Computed values

single-layer AlInSeTe₂ with the α-In₂Se₃ structure, layer sequence Te–Al–Se–In–Te from the bottom, relaxed from a polar start, tetrahedral metal below and octahedral metal above
functional: r²SCAN+rVV10
remark: not checked against measurements
calculated band gap: 1.03 eV

bilayer of SnSSe (S-Sn-Se from the bottom) on SnSSe (Se-Sn-S from the bottom) in AcB CbA stacking, atomic planes listed from the bottom, A/B/C for anions and a/b/c for cations
functional: rev-vdW-DF2 with spin-orbit coupling
remark: not checked against measurements
calculated band gap: 0.51 eV

Ruddlesden-Popper Sr₅Ti₄O₁₃ with 2 La_Sr + 2 Al_Ti in a supercell of 2 formula units, energetically most favorable arrangement found, stress-free cell (P1̄)
functional: DD-PBE0 on r²SCAN+rVV10 geometries
remark: not checked against measurements; its symmetry isn't settled
calculated band gap: 3.60 eV

rutile TiO₂ codoped with 1 Pb_Ti and 2 Ta_Ti per 16 f.u., relaxed to zero stress, lowest-energy configuration sampled, SG P1
functional: HSE06 on r²SCAN+rVV10 geometries
remark: not checked against measurements; the rutile cell can't hold a distortion that may lower it
calculated band gap: 1.69 eV

polar orthorhombic (Pca21) ZrO2 with Al on 6.25% of the cation sites and H on 3.12% of the anion sites, stress-free, one quasi-random Zr30Al2O62H2 cell
functional: r²SCAN
remark: not checked against measurements
calculated band gap (counting any defect levels): 4.18 eV

AlN in the flat-layer P6_3/mmc-type hexagonal structure (planarity imposed), with Zn on 16.7% and Hf on 16.7% of cation sites, epitaxially strained to the (0001) plane of the wurtzite phase at +1% biaxial strain, single Al₃₂Zn₈Hf₈N₄₈ SQS
functional: DFT-LDA
remark: the same calculation in HSE06 missed its lab check
calculated band gap (counting any defect levels): 0.73 eV

Zn,O-codoped wurtzite AlN with 4.17% of the cation sites occupied by Zn and 4.17% of the anion sites by O, σ = 0, Al₄₆Zn₂N₄₆O₂ SQS (one configuration), homogeneous P reversal, wurtzite → h-BN-like → inverted wurtzite
functional: HSE06 on r²SCAN+rVV10 geometries
calculated band gap (at the transition state): 4.47 eV

monoclinic (P21/c) Hf₀.₅Zr₀.₅O₂ with Y on 12.5% of cation sites and F on 6.25% of anion sites, cell and ions relaxed to zero stress, single Hf₁₄Zr₁₄Y₄O₆₀F₄ SQS cell
functional: GGA-PBEsol
remark: not checked against measurements
calculated band gap (counting any defect levels): 3.91 eV